DFT results

RbLuMnTe3 in Cmcm / HSE / theoretical smallest direct band-gap energy E_g,dir 2.36 eV / theoretical band gap with SOC 2.04 eV
AgB3O5 in Pna2_1 / HSE / theoretical smallest direct band-gap energy E_g,dir 4.10 eV / theoretical band gap with SOC 3.96 eV
HgThCl6 in R-3 / HSE / theoretical smallest direct band-gap energy E_g,dir 3.99 eV / theoretical band gap with SOC 3.97 eV / theoretical SOC-corrected minimum direct gap 3.97 eV
Cs2P2S6 in Immm / HSE / theoretical smallest direct band-gap energy E_g,dir 2.93 eV / theoretical band gap with SOC 2.91 eV
Ca2CrVO6 in P2_1/c / HSE / theoretical smallest direct band-gap energy E_g,dir 2.22 eV
Ag2Co2GeO6 in C2/m / HSE / theoretical smallest direct band-gap energy E_g,dir 3.53 eV / theoretical band gap with SOC 3.00 eV
C8H8N2 in P2_12_12_1 / HSE / theoretical smallest direct band-gap energy E_g,dir 3.85 eV / theoretical band gap with SOC 3.85 eV
MnTeCl6 in C2/m / HSE / theoretical smallest direct band-gap energy E_g,dir 3.44 eV / theoretical band gap with SOC 3.15 eV
C12H10I3N2Sb in P-1 / r²SCAN+rVV10 / theoretical smallest direct band-gap energy E_g,dir 1.76 eV / theoretical band gap with SOC 1.60 eV
Ba2SiPo2S2 in P21/m / r²SCAN+rVV10 / theoretical smallest direct band-gap energy E_g,dir 1.37 eV / theoretical band gap with SOC 0.77 eV
Sr2TaN3 in C2/c / GW (G0W0@r²SCAN) / theoretical smallest direct band-gap energy E_g,dir 3.85 eV / renormalisation factor Z at the valence-band maximum 0.76 / quasiparticle weight at the conduction band minimum 0.80 / theoretical band gap with SOC 3.79 eV / theoretical SOC-corrected minimum direct gap 3.83 eV
RbOsNbO6 in Cm / HSE / theoretical smallest direct band-gap energy E_g,dir 1.40 eV